(111) face of TiN with NH filling all positions of the missing next nitrogen layer, Cl atom (in ClMoO2; bonded to Mo; accepting 2 H bonds from N) of the adsorbed product of the step N-H* + MoO2Cl2 → N-MoO2Cl* + HCl, surface coverage 1.08 nm⁻²; PBEsol ΔSCF on r²SCAN+rVV10 geometries (remark: its lab check passed, but had no case like this; an idealized termination; the product may have lower forms); Cl 2p3/2 core-electron binding energy (CEBE) from E$_{F}$ on a scale anchored to one measured line: 199.54 eV
clean (010)-oriented NiSi surface (Pnma convention, b shorter than a and c), Cl atom (bonded to Si, and to Si of the surface) of intact adsorbed SiMeCl3, surface coverage 0.89 nm⁻²; RPBE ΔSCF on r²SCAN+rVV10 geometries (remark: its lab check passed, but had no case like this; the thin slab distorts; the surface is metastable, as it has a lower form; at best metastable, as a reacted form is lower); Cl 2p3/2 core-electron binding energy (CEBE) from E$_{F}$ on a scale anchored to one measured line: 199.69 eV